[r2SCAN+rVV10] C₉H₁₆ClCuNO₈ [P1̄]: quadrupole coupling size (Cu) = 70.9 MHz, highest NQR line (Cu) = 35.5 MHz, field gradient Vzz (Cl) = 3.41 ×10²¹ V/m², field gradient's asymmetry (Cl) = 0.94, quadrupole coupling size (Cl) = 6.73 MHz, highest NQR line (Cl) = 3.83 MHz
[r2SCAN] PbPtRb [C2/m]: colour CIELAB (L*) = 71, colour CIELAB (a*) = 2, colour CIELAB (b*) = -4, colour CIELAB (C*) = 4
[r2SCAN] In₄Co₅Fe [P4/mmm]: interband ε2 (3 eV) = 11, interband ε2 (5 eV) = 11
[r2SCAN] PdNi₂Ge₂ [Immm]: quadrupole coupling size (Pd) = 108 MHz, highest NQR line (Pd) = 32.1 MHz, field gradient Vzz (Ge) = 10.2 ×10²¹ V/m², field gradient's asymmetry (Ge) = 0.50, quadrupole coupling size (Ge) = 48.2 MHz, highest NQR line (Ge) = 7.86 MHz
[HSE06] HgMg₃Se₄ [P4̄3m]: calculated least direct gap = 2.33 eV, calculated band gap with spin-orbit coupling = 2.20 eV, calculated least direct gap with spin-orbit coupling = 2.20 eV
[r2SCAN] NbTa₂Ti [P4/mmm]: sizes of spin moments (with spin-orbit coupling, Ti) = 0.49 μB
[r2SCAN shifted to the HSE06 gap] V₂TlRb₃O₈ [P3̄m1]: onset of direct absorption at 1 per μm = 4.22 eV, calculated onset above band gap = 0.17 eV, onset of direct absorption at 10 per μm = 5.20 eV, direct absorption at 589 nm = 0.00 per μm, efficiency of an ideal solar cell 0.5 μm thick by direct absorption = 0.0 %
[r2SCAN+rVV10] PuAuRbTe₃ [Cmcm]: electrons per atom (filled shells, Rb 4p) = 6.0, band centre from the Fermi level (filled shells, Rb 4p) = -11.42 eV, electrons per atom (filled shells, Au 5d) = 9.7, band centre from the Fermi level (filled shells, Au 5d) = -4.18 eV, electrons per atom (filled shells, Pu 6d) = 2.5, electrons per atom (filled shells, Pu 5f) = 5.2
[r2SCAN shifted to the HSE06 gap + SOC] Rb3TaPoSe3 [R3m]: calculated onset above band gap = 0.02 eV, onset of direct absorption at 10 per μm = 2.79 eV, direct absorption at 589 nm = 0.00 per μm, efficiency of an ideal solar cell 0.5 μm thick by direct absorption = 15.0 %
[r2SCAN+rVV10] PaY₂Cs₂S₆ [C2/m]: formation energy = -2.11 eV/atom
[r2SCAN] Hf₆ON [R3̄]: states at the Fermi level per eV per atom of its element (Hf 5d) = 0.43, states at the Fermi level per eV per atom of its element (O 2p) = 0.036, states at the Fermi level per eV per atom of its element (N 2p) = 0.055
[r2SCAN] BiZn₂Pd₉ [P4/mmm]: calculated band gap with spin-orbit coupling = 0.00 eV
[r2SCAN] YPtGe2 [Immm]: mean Bader basin volume (Y) = 15.6 Å³, mean Bader basin volume (Pt) = 23.5 Å³, mean Bader basin volume (Ge) = 19.1 Å³
[r2SCAN] Sn₂In₃Sr₂ [C2/m]: electrons per atom (filled shells, Sn 5p) = 3.0, band centre from the Fermi level (filled shells, Sn 5p) = -2.44 eV
[r2SCAN+rVV10] KRbCs₄Sb₂ [P6̄m2]: electron mass (in the ab plane) = 0.22 m_e, electron mass (along c) = 0.21 m_e
[r2SCAN] Al₂Ti₈C₃N₃ [P3̄m1]: width of hyperbolic range = 0.00 eV, mean interband ε2 from 800 to 2500 nm = 36